According to DFT (r2SCAN), BaMg3Ge2 (space group C2/m, no. 12) has a Ba 5d partial density of states at the Fermi level per eV per Ba atom of 0.31, a Ge 4s partial density of states at the Fermi level per eV per Ge atom of 0.014 and a Ge 4p partial density of states at the Fermi level per eV per Ge atom of 0.63.

At the hybrid DFT (HSE06) level, CsCF5 (space group Amm2, no. 38) shows a calculated band gap E_g of 6.3 eV.

At the DFT (r2SCAN) level, Cu2RhGe (space group Fmmm, no. 69) shows a ΔH_f of -0.2 eV per atom.

According to DFT (r2SCAN), Al8Ge (space group I4/mmm, no. 139) has an average Bader volume of Al of 15.3 Å^3 and an average Bader volume of Ge of 22.5 Å^3.

At the DFT (r2SCAN) level, PtInF6 (space group P-1, no. 2) shows an energy separation to the next valence band of the same spin of 0.84 eV.

At the r2SCAN+U level, LiFe(HPO3)2 (space group I-42d) shows a m_h* (ab plane) of 9.9 mₑ and a hole effective mass along the c axis of 17 mₑ.

At the DFT (r2SCAN) level, Ca2Cu2As3 (space group Cmcm, no. 63) shows a colour parameter L* of 62, an a* value of -3, a CIELAB b* of -11 and a CIELAB chroma C* of 11.

At the r2SCAN+rVV10 level, SrYAgTeSe2 (space group Cmcm, no. 63) shows an E above hull of 77 meV per atom, an E_coh of 4.51 eV per atom, a ρ_calc of 5.69 g/cm³ and a formation energy E_f calculated with spin–orbit coupling (SOC) of -1.611 eV per atom.